4H-SiC in P6_3mc, no. 186, B(C) center, 4H polytype, quasi-cubic (k) C site, charge -1, no free-carrier scattering, 1e20 defects/cm³, averaged over directions
functional: r2SCAN + T-matrix and Boltzmann transport
remark: this method missed its lab check on dopants that give free carriers; the defect's scattering is probably a little low; the change in the bonds probably reaches beyond the atoms calculated
reduction of the lattice thermal conductivity at 300 K: 7.2 %
added thermal resistivity at 300 K: 0.18 m K/kW

sapphire (Al2O3), P(i) center, charge +3, no free-carrier scattering, 1e20 defects/cm³, averaged over directions
functional: r2SCAN + T-matrix and Boltzmann transport
remark: this method missed its lab check on dopants that give free carriers; the defect's scattering is probably a little low
reduction of the lattice thermal conductivity at 300 K: 31 %
added thermal resistivity at 300 K: 11 m K/kW

AlN, Au(Al) center, charge +1, 3 unpaired electrons, no free-carrier scattering, 1e20 defects/cm³, averaged over directions
functional: PBEsol (partly with r2SCAN force constants) + T-matrix and Boltzmann transport
remark: the same calculation in r2SCAN missed its lab check on dopants that give free carriers; the defect's scattering is probably a little low; leaves out scattering by the defect's spin or reorientation; from a small supercell, whose images affect the defect strongly
reduction of the lattice thermal conductivity at 300 K: 66 %
added thermal resistivity at 300 K: 6.1 m K/kW

β-Ga2O3 in C2/m, no. 12, Ca(Ga) center, octahedral Ga site, charge -1, no free-carrier scattering, 1e20 defects/cm³, averaged over directions
functional: HSE06 (partly with r2SCAN force constants) + T-matrix and Boltzmann transport
remark: the same calculation in r2SCAN missed its lab check on dopants that give free carriers; the defect's scattering is probably a little low; probably a little high, from the phonon mesh
reduction of the lattice thermal conductivity at 300 K: 8.9 %
added thermal resistivity at 300 K: 6.0 m K/kW